| formula | space group | experiment | functional | result |
|---|---|---|---|---|
| tetragonal AgCd2AlTe4 | I-42m, No. 121 | - | r²SCAN | mass per unit volume 5.48 g/cm^3; formation energy ΔEcp relative to the most competing phases 1 meV atom⁻¹; cohesive energy 2.71 eV atom⁻¹ |
| YNi3Sn2 | P6/mmm | - | r²SCAN | mass per unit volume 8.04 g/cm^3; formation energy ΔEcp relative to the most competing phases 123 meV atom⁻¹; cohesive energy 4.40 eV atom⁻¹; DOS at the Fermi level 0.74 per eV per atom |
| tetragonal RuBe16Sn8Ge7As32 | P-4, No. 81 | - | r²SCAN | mass per unit volume 5.08 g/cm^3; formation energy ΔEcp relative to the most competing phases 40 meV atom⁻¹; cohesive energy 3.53 eV atom⁻¹ |
| monoclinic sodium trititanate | P2_1/m, No. 11 | density 3.425 g/cm³ (298 K) | r²SCAN | mass per unit volume 3.46 g/cm^3; formation energy ΔEcp relative to the most competing phases 8 meV atom⁻¹; cohesive energy 6.03 eV atom⁻¹ |
| tetragonal ScHfSn | P4/nmm, No. 129 | - | r²SCAN | mass per unit volume 8.12 g/cm^3; formation energy ΔEcp relative to the most competing phases 6 meV atom⁻¹; cohesive energy 5.11 eV atom⁻¹; DOS at the Fermi level 0.52 per eV per atom |
| SrLa2Cu6 | P6/mmm | - | LDA | mass per unit volume 7.09 g/cm^3; formation energy ΔEcp relative to the most competing phases 33 meV atom⁻¹; DOS at the Fermi level 0.61 per eV per atom |
| MnP-type MoAs | Pnma | - | r²SCAN | mass per unit volume 8.72 g/cm^3; formation energy ΔEcp relative to the most competing phases 43 meV atom⁻¹; cohesive energy 4.51 eV atom⁻¹; DOS at the Fermi level 0.51 per eV per atom |
| triclinic Ag16Cu8RhP7Se32 | P1, No. 1 | - | r²SCAN | mass per unit volume 5.74 g/cm^3; formation energy ΔEcp relative to the most competing phases 36 meV atom⁻¹; cohesive energy 3.09 eV atom⁻¹ |